Simulation summary

With PET-OMAD-S (machine-learned potential), we obtain for monoclinic palladium platinum boride Pd5PtB4 (C2) a bulk modulus B_0 of 216 GPa.